tantalum ruthenium silicide (TaRu16Si15) (space group Fm-3m, #225) by DFT (r2SCAN) → volume 12.6 Å³/atom
manganese tantalum silicide (Mn2TaSi) (space group Fm-3m, #225) by DFT (r2SCAN) → volume 12.4 Å³/atom